Q: What does Stillinger-Weber (force field) give for Cd3ZnSTe3 (Amm2)?
A: The Hill shear modulus is 22.19 GPa, the Young's modulus E in the Hill approximation is 58.03 GPa, the Poisson's ratio (Voigt–Reuss–Hill average) is 0.307, the aggregate compressional wave velocity V_P is 3.751 km/s, the v_t (polycrystal) is 1.978 km/s and the Θ_D (elastic) is 212.1 K.

Task: estimate the SevenNet-0 (machine-learned potential) result for BaSnAs (P21/m).
Answer: Hill shear modulus 8.64 GPa, Young's modulus E in the Hill approximation 23.88 GPa, Poisson's ratio (Voigt–Reuss–Hill average) 0.381, aggregate compressional wave velocity V_P 2.825 km/s, v_t (polycrystal) 1.237 km/s and Θ_D (elastic) 130.4 K

Task: estimate the r2SCAN result for GaAlPAs (R3m).
Answer: Hill shear modulus 49.97 GPa, Young's modulus E in the Hill approximation 124.4 GPa, C11 156.5 GPa, C12 48.05 GPa and C13 38.85 GPa

Q: What does PBEsol give for Ca3Ir2Au (P4/mmm)?
A: The Hill shear modulus is 34.43 GPa, the Young's modulus E in the Hill approximation is 90.31 GPa, the C11 is 112.8 GPa, the C12 is 57.01 GPa, the C13 is 66.41 GPa and the C33 is 114.0 GPa.

Q: What does MACE-MPA-0 (machine-learned potential) give for Pb2CdSe2Te (P3m1)?
A: The Hill shear modulus is 16.34 GPa, the Young's modulus E in the Hill approximation is 43.42 GPa, the C11 is 63.32 GPa, the C12 is 34.46 GPa, the C13 is 31.25 GPa and the C33 is 60.39 GPa.

Q: What does PBEsol give for K5CuSbAs (R3m)?
A: The Hill shear modulus is 6.10 GPa, the Young's modulus E in the Hill approximation is 16.46 GPa, the C11 is 33.18 GPa, the C12 is 15.17 GPa and the C13 is 4.44 GPa.

Task: estimate the r2SCAN result for HgInPSe (R3m).
Answer: Hill shear modulus 23.43 GPa, Young's modulus E in the Hill approximation 62.00 GPa, C11 92.04 GPa, C12 38.64 GPa and C13 38.44 GPa

Q: What does PET-OMAD-S (machine-learned potential) give for Mg2Hg2Se3S (Pm)?
A: The Hill shear modulus is 13.31 GPa, the Young's modulus E in the Hill approximation is 36.61 GPa, the maximum phonon frequency at Γ (simulation cell) is 328.5 cm-1, the mixing enthalpy with respect to Pmn21 MgHgSe2 and Pmn21 MgHgS2 is 15.31 meV atom⁻¹, the Poisson's ratio (Voigt–Reuss–Hill average) is 0.375 and the aggregate compressional wave velocity V_P is 3.442 km/s.

Task: estimate the PET-OMAD-S (machine-learned potential) result for ScPt2Sn (I4/mmm).
Answer: Hill shear modulus 21.81 GPa, Young's modulus E in the Hill approximation 62.37 GPa, C11 212.6 GPa, C12 84.19 GPa, C13 146.4 GPa and C33 152.0 GPa

Q: What does SevenNet-0 (machine-learned potential) give for Ba3SnTi2O9 (P-3m1)?
A: The Hill shear modulus is 93.85 GPa, the Young's modulus E in the Hill approximation is 234.2 GPa, the C11 is 284.6 GPa, the C12 is 93.61 GPa, the C13 is 87.68 GPa and the C33 is 285.6 GPa.

Q: What does PET-MAD-S 1.6 (machine-learned potential) give for Fr2Ga2Bi2O (C2/m)?
A: The Hill shear modulus is 12.66 GPa, the Young's modulus E in the Hill approximation is 31.36 GPa, the Poisson's ratio (Voigt–Reuss–Hill average) is 0.238, the aggregate compressional wave velocity V_P is 2.275 km/s, the v_t (polycrystal) is 1.333 km/s and the Θ_D (elastic) is 135.9 K.

Task: estimate the PET-OMat-S (machine-learned potential) result for Mg3Al2Se6 (R3).
Answer: Hill shear modulus 17.55 GPa, Young's modulus E in the Hill approximation 45.10 GPa, C11 60.45 GPa, C12 27.35 GPa, C13 18.09 GPa and C33 66.37 GPa

Q: What does PBEsol give for CsNaO (P4/nmm)?
A: The Hill shear modulus is 10.47 GPa, the Young's modulus E in the Hill approximation is 26.12 GPa, the C11 is 66.70 GPa, the C12 is 2.51 GPa and the C13 is 11.15 GPa.

Task: estimate the SevenNet-l3i5 (machine-learned potential) result for TaW3N4 (Cmm2).
Answer: Hill shear modulus 99.86 GPa, Young's modulus E in the Hill approximation 276.0 GPa, Poisson's ratio (Voigt–Reuss–Hill average) 0.382, aggregate compressional wave velocity V_P 5.779 km/s, v_t (polycrystal) 2.526 km/s and Θ_D (elastic) 388.3 K

Q: What does MACE-MPA-0 (machine-learned potential) give for Ti2MoAl5 (Pmm2)?
A: The Hill shear modulus is 65.59 GPa, the Young's modulus E in the Hill approximation is 170.6 GPa, the Poisson's ratio (Voigt–Reuss–Hill average) is 0.300, the aggregate compressional wave velocity V_P is 7.279 km/s, the v_t (polycrystal) is 3.890 km/s and the Θ_D (elastic) is 517.3 K.

Q: What does PET-MAD-S 1.6 (machine-learned potential) give for KTl2InBr4 (P2/m)?
A: The Hill shear modulus is 6.03 GPa, the Young's modulus E in the Hill approximation is 16.25 GPa, the Poisson's ratio (Voigt–Reuss–Hill average) is 0.348, the aggregate compressional wave velocity V_P is 2.276 km/s, the v_t (polycrystal) is 1.100 km/s and the Θ_D (elastic) is 110.7 K.

Q: What does PET-MAD-S 1.6 (machine-learned potential) give for Ba2Al4Si3Ge (P-4m2)?
A: The Hill shear modulus is 28.75 GPa, the Young's modulus E in the Hill approximation is 74.69 GPa, the C11 is 87.12 GPa, the C12 is 52.80 GPa, the C13 is 42.91 GPa and the C33 is 106.3 GPa.

Q: What does PET-MAD-S 1.6 (machine-learned potential) give for Li2CaCl2Br2 (Cmmm)?
A: The Hill shear modulus is 8.93 GPa, the Young's modulus E in the Hill approximation is 23.63 GPa, the Poisson's ratio (Voigt–Reuss–Hill average) is 0.323, the aggregate compressional wave velocity V_P is 3.479 km/s, the v_t (polycrystal) is 1.779 km/s and the Θ_D (elastic) is 205.9 K.

Q: What does PET-OMat-S (machine-learned potential) give for V2Ag2C (R-3m)?
A: The Hill shear modulus is 51.81 GPa, the Young's modulus E in the Hill approximation is 135.7 GPa, the C11 is 212.8 GPa, the C12 is 65.18 GPa, the C13 is 83.01 GPa and the C33 is 181.0 GPa.

Task: estimate the PBEsol result for K2SnHfTe2Se2 (P2/m).
Answer: Hill shear modulus 20.82 GPa, Young's modulus E in the Hill approximation 51.64 GPa, maximum phonon frequency at Γ (simulation cell) 168.8 cm-1, mixing enthalpy with respect to P2/m K2SnHfSe4 and P2/m K2SnHfTe4 27.46 meV atom⁻¹, Poisson's ratio (Voigt–Reuss–Hill average) 0.240 and aggregate compressional wave velocity V_P 3.373 km/s

Q: What does PET-MAD-S 1.6 (machine-learned potential) give for Zr3HfCN3 (Amm2)?
A: The Hill shear modulus is 149.8 GPa, the Young's modulus E in the Hill approximation is 365.1 GPa, the Poisson's ratio (Voigt–Reuss–Hill average) is 0.219, the aggregate compressional wave velocity V_P is 6.966 km/s, the v_t (polycrystal) is 4.180 km/s and the Θ_D (elastic) is 597.1 K.

Task: estimate the PET-MAD-S 1.6 (machine-learned potential) result for Sr2AuCuAs2 (P-6m2).
Answer: Hill shear modulus 38.82 GPa, Young's modulus E in the Hill approximation 95.39 GPa, C11 132.9 GPa, C12 41.10 GPa, C13 28.79 GPa and C33 81.86 GPa

Task: estimate the PET-OMAD-S (machine-learned potential) result for In2TeS (Pmn21).
Answer: Hill shear modulus 15.69 GPa, Young's modulus E in the Hill approximation 39.64 GPa, Poisson's ratio (Voigt–Reuss–Hill average) 0.263, aggregate compressional wave velocity V_P 2.880 km/s, v_t (polycrystal) 1.633 km/s and Θ_D (elastic) 179.2 K

Task: estimate the PET-MAD-S 1.6 (machine-learned potential) result for BaCa2I2Br4 (C2).
Answer: Hill shear modulus 6.14 GPa, Young's modulus E in the Hill approximation 16.78 GPa, maximum phonon frequency at Γ (simulation cell) 215.7 cm-1, mixing enthalpy with respect to P-31m BaCa2Br6 and P-31m BaCa2I6 -3.312 meV atom⁻¹, Poisson's ratio (Voigt–Reuss–Hill average) 0.366 and aggregate compressional wave velocity V_P 2.800 km/s